First-principles data

formula, space group, theory, calculated least direct gap [eV]
CsFeCr2O8, C2/m, HSE06, 3.14
C2H3CuO2, P21/m, r2SCAN+rVV10, 1.82